HSEsol predicts that a neutral missing platinum atom (site 4 of 4) in Ga2Pt9Y in P4/mmm (24-atom cell) has a density of states within about 0.4 eV of the Fermi energy of 0.458 states/eV per atom. r2SCAN+rVV10 predicts that a manganese-on-hafnium substitution (10-fold site) in Hf3Te2 in I4/mmm (1 in 15) has a density of states within about 0.4 eV of the Fermi energy of 0.519 states/eV per atom, a DOS spin polarization near E_F of -5.95 %, a net spin magnetization integrated over the cell of 2.689 μ_B and a largest local spin magnetic moment μ_spin of 3.720 μ_B.